Within harmonic transition-state theory on r²SCAN+rVV10//rev-vdW-DF2, the surface reaction CH<sub>3</sub>CHCH_ads → CH<sub>3</sub>CCH_ads + H_ads on single-crystal Rh(111) (remark: the same calculation in rev-vdW-DF2 missed its lab check on barriers; the slab's lower magnetic state isn't used) is found to have a log₁₀ of the forward rate constant k<sub>f</sub> (s⁻¹) at 200 °C of 11.3, a log₁₀ of the forward rate constant k<sub>f</sub> (s⁻¹) at 300 °C of 11.6, a log₁₀ of the forward rate constant k<sub>f</sub> (s⁻¹) at 400 °C of 11.8 and a log10(k<sub>rev</sub>/s⁻¹) at 300 °C, per site at unit coverages of 6.4.